First-principles data

formula & space group & functional & G_VRH [GPa] & E_Hill [GPa] & single-crystal elastic constant C11 [GPa] & single-crystal elastic constant C12 [GPa] & single-crystal elastic constant C13 [GPa] & single-crystal elastic constant C33 [GPa] \\
\hline
LaYNi₄In₂ & P-6m2 & PET-OMat-S (machine-learned potential) & 33.93 & 89.42 & 147.8 & 84.23 & 50.38 & 99.51 \\